First-principles data

Formula & Case & Functional & Electron affinity χ [eV] \\
\hline
WS2 & sheet & r²SCAN & 4.00 \\